Simulation summary

Within HISS, an O vacancy with added H near the interface of monoclinic HfO2(001) on amorphous SiO2 (z = 0.2 Å into m-HfO2, with z = 0 at interface 1) (remark: one site in one model; the defect moves or rebonds away from this site; includes a wider rearrangement of the stack; its depth differs with its charge; not checked against measurements) is found to have a binding energy (positive if bound) relative to a free H atom (charge +1 before and after) of 4.51 eV and a binding energy (positive if bound) relative to a free H atom (charge 0 before and after) of 1.92 eV.